Formula & System & Method & Lowest Wiberg bond order from Zn to the ligand's amine N & Highest Wiberg bond order from Zn to the ligand's amine N & Wiberg bond index (WBI) between Zn and the hydroxo ligand & WBI_min(Zn–OH2) & Greatest Zn–O$_w$ Wiberg index among the water ligands \\
\hline
aqueous [Zn(C$_2$H$_8$N$_2$)(OH)(H$_2$O)$_2$]⁺ ion & distorted trigonal bipyramidal, singlet, ligand bound by 2 amine N; ligand, in any protonation state: ethylenediamine & ωB97M-V/SMD//B3LYP-D4 with no outer waters & 0.14 & 0.17 & 0.24 & 0.07 & 0.10 \\